PET-OMat-S (machine-learned potential) predicts that a Ga dopant on a Ge site (Ga_Ge) in spinel GeCu2O4 (1 in every 4 substituted) has a substitution energy of 0.25 eV.

DFT-PBEsol gives a Mg dopant on an In site (Mg_In) (site 1 of 2) in In2AcRbBr6 (R3) (1 in every 6 substituted) a substitution energy of -0.09 eV.

DFT-PBEsol predicts that a Zn dopant on a Cu site (Zn_Cu) in CuRh2 (P-3m1) (1 in every 9 substituted) has a substitution energy of -0.74 eV.

r2SCAN+rVV10 gives P substituting for O in LaRu4Cu3O12 (Im-3) (1 in 24) a substitution energy of 3.17 eV.